Computed values

Interstitial vanadium (V, which isn't a vacancy) in diamond-cubic Ge in Fd-3m (at the measured lattice, charge +1, spin 2, about Td symmetry, nucleus: Ge with 4 Ge at 2.43 to 2.51 Å and 1 V at 2.57 Å, 2.57 Å from the atom with the most spin, mean of 4 alike) was studied in DFT-HSE06 (remark: a mean over unlike nuclei or directions; the isotropic part lacks core polarization), where its principal HFCC A(⁷³Ge), smallest in magnitude equals 4.36 MHz, its ⁷³Ge A-tensor principal component (second largest in magnitude) equals 4.36 MHz and its germanium-73 hyperfine interaction along the principal axis of strongest coupling equals 4.93 MHz.